DFT results

When the (0001) surface of Li3Ag (P63/mmc) (11.6 Å film) is calculated with PET-OMAD-S (machine-learned potential), the surface energy is 0.60 J/m².

When the (001) surface of LaB12 (Fm-3m) (7.6 Å film) is calculated with PBE+D3, the surface energy is 3.71 J/m².

We ran GGA-PBE on ordered MoAs₀.₅P₀.₅ (100) (Pmn2₁) (5.0 Å film) and found that its surface energy is 1.65 J/m².

We ran r²SCAN on Ga3 P1 Sb2 (010) (Imm2) (18.7 Å film) and found that its surface energy is 0.56 J/m².

When hexagonal GaN (101̄0) (8.4 Å film) is calculated with GGA-PBE, the surface energy is 1.53 J/m².

When ordered Sc₀.₅Ga₀.₅N (112̄0) (P3m1) (8.5 Å film) is calculated with MACE-MPA-0+D3(BJ) (machine-learned potential), the surface energy is 1.63 J/m².

In experiments on HAlO2 (boehmite, Cmcm), the mean surface energy is 0.5 J/m² (surface enthalpy). We ran WC on alpha-HAlO₂ (010) (4.3 Å film) (remark: doubtful: it includes the strain energy of another functional's geometry) and found that its surface energy is 2.23 J/m².

When the (100) surface of Ga2AlAs3 (Imm2) (10.1 Å film) is calculated with PBE+D3(BJ) (remark: doubtful: it includes the strain energy of another functional's geometry), the surface energy is 0.90 J/m².

When rocksalt TiN (001) (Fm3̄m) (10.5 Å film) is calculated with WC (remark: doubtful: it includes the strain energy of another functional's geometry), the surface energy is 1.46 J/m².

Experimentally, Y2O3 (monoclinic, C2/m) has a mean surface energy of 2.78 J/m² (surface enthalpy). We ran PET-OMAD-S (machine-learned potential) on monoclinic Y₂O₃ (100) (C2/m) (18.2 Å film) and found that its surface energy is 1.21 J/m².

We ran GGA-PBE on B2 RuAl (110) (10.6 Å film) and found that its surface energy is 2.26 J/m².

We ran GGA-PBE on the (010) surface of TiMo3CN (Imm2) (4.2 Å film) (remark: doubtful: it includes the strain energy of another functional's geometry) and found that its surface energy is 1.93 J/m².